Crystal & Symmetry & Case & Theory & net magnetic moment of the simulation cell (spin only) [Bohr magnetons] & Largest on-site spin moment [Bohr magnetons] \\
\hline
SrGa2B2O7 & R32 & Ge-for-Ga substitution, 12.5% Ge-doped & DFT (r2SCAN) & 1 & 0.161 \\